DFT results

Calculations on zinc on the silicon site near the interface of a-SiO2 on a-InGaZnO4 (4-coordinated site (all O) in amorphous SiO2, 2.1 Å away from interface 2) with DFT-HSE06 (remark: one site in one model; a metastable level; includes a wider rearrangement of the stack; not converged with the cell's size; this method missed its lab check; includes rebonding) yield an ε_vert(-1→-2) − E_VBM(a-InGaZnO4) of 3.66 eV, a relaxation energy after the vertical transition from charge -1 to -2 of 1.83 eV, an ε_vert(-2→-1) − E_VBM(a-InGaZnO4) of 0.41 eV, a relaxation energy after the vertical transition from charge -2 to -1 of 1.42 eV and a total mass-weighted displacement, -1/-2 of 11.2 amu^½ Å.